Calculations on the reaction O-H* + AlMe2(OiPr) → O-AlMe(OiPr)* + CH4 (AlMe2(OiPr) = isopropoxodimethylaluminium) at a full inhibitor layer of (dimethylamino)trimethylsilane (bound by SiMe3(NMe2) + H* → SiC3H9* + C2H7N; 2.8 per nm²), less one molecule per cell, on amorphous SiO2 with 4.1 OH per nm² (1.45 nm² cell, gas at 10 Pa) with transition-state theory on ωB97M-V//r2SCAN+rVV10 (remark: not checked against measurements; an unconfirmed saddle; one patch of a glass that a learned potential made; the separated products may be too high; the slab has a lower form; with estimated vibrations) yield a log10 of the net rate per site in s⁻¹, ignoring competing reactions (150 °C) of 1.7, a log10 of the net rate per site in s⁻¹, ignoring competing reactions (250 °C) of 0.8 and a log10 of the net rate per site in s⁻¹, ignoring competing reactions (350 °C) of 0.3.
With transition-state theory on optB88-vdW//r2SCAN+rVV10, we obtain for the reaction APTES → SiC9H23NO3* (in which the surface's N-Si bond parts; APTES = (3-aminopropyl)triethoxysilane) on amorphous Si3N4 with 4.3 NH2 and 4.3 NH per nm² (1.16 nm² cell, gas at 10 Pa) (remark: r2SCAN+rVV10 missed its lab check on sticking probabilities; crowded by its periodic images; its edge-sharing tetrahedra may be unusually reactive; one patch of a glass that a learned potential made; other bonds change too; the product can fall back, so it assumes a further step that takes 1 s; the slab has a lower form; with estimated vibrations) a log10 of the net rate per site in s⁻¹, ignoring competing reactions (150 °C) of -3.9, a log10 of the net rate per site in s⁻¹, ignoring competing reactions (250 °C) of -3.0, a log10 of the net rate per site in s⁻¹, ignoring competing reactions (350 °C) of -2.9 and a log10 of the net rate per site in s⁻¹, ignoring competing reactions (450 °C) of -3.9.